DFT results

crystal, symmetry, case, theory, shortest distance from Pt to the nearest Pt [Å], shortest distance from Pt to the nearest Ru [Å], shortest distance from Ru to the nearest Ru [Å]
Ru, P63/mmc, "random distribution of Pt on the Ru sublattice, 12.0 defects per 100 lattice sites", GGA-PBEsol, 2.66, 2.61, 2.55